{"formula": "oxygen interstitial in low-density a-InGaZnO4 with a density of 5.53 g cm⁻³", "case": "at a site where it rests at charge 0 as a peroxide ion, with O bonded to Zn at 1.98 Å, In at 2.17 Å, and O bonded to Ga at 1.99 Å, Zn at 2.05 Å, In at 2.57 Å", "xc": "HISS", "remark": "a learned potential made the glass; not checked against measurements, and a related check on crystals missed; a single hole may be bound too weakly; one site in one model", "transition level below conduction band (0/-1) [eV]": 0.54, "transition level below conduction band (-1/-2) [eV]": 2.02, "transition level above valence band (0/-1) [eV]": 3.03, "transition level above valence band (-1/-2) [eV]": 1.55}